DFT results

According to r2SCAN+SOC, the (11-20) surface of PtAgBi2 [P-3m1] (8.9 Å film) has a density of states within about 0.2 eV of the Fermi level of 0.515 states/eV per atom.